Calculated properties

[r2SCAN+SOC] orthorhombic Ti2BC (Amm2, #38): formation enthalpy = -0.80 eV per atom